SOGGA predicts that AgAu₃Hg₄Se₃S (#1) (remark: doubtful: it includes the strain energy of another functional's geometry) has an enthalpy of formation of 0.0 eV/atom.

r2SCAN+SOC predicts that Hf₃Sc₃Au₈ (#38) (remark: doubtful: it includes the strain energy of another functional's geometry) has an enthalpy of formation of -0.7 eV/atom.

rev-vdW-DF2 predicts that Hf₃Ta₃W₂C₈ (#10) (remark: doubtful: it includes the strain energy of another functional's geometry) has an enthalpy of formation of -0.6 eV/atom.

DFT-PBEsol predicts that TiNi₂Si₃ (#139) has an enthalpy of formation of -0.6 eV/atom.

DFT-PBEsol predicts that Sn₄PbHgSe₆ (#12) has an enthalpy of formation of -0.4 eV/atom.

DFT-PBEsol predicts that HfZr₅RuS (#1) has an enthalpy of formation of -0.5 eV/atom.

SevenNet-0 (machine-learned potential) predicts that Co₃PdNi (#63) has an enthalpy of formation of 0.1 eV/atom.

DFT-HSE06 predicts that Pd₂CuIn (#156) (remark: doubtful: it includes the strain energy of another functional's geometry) has an enthalpy of formation of -0.1 eV/atom.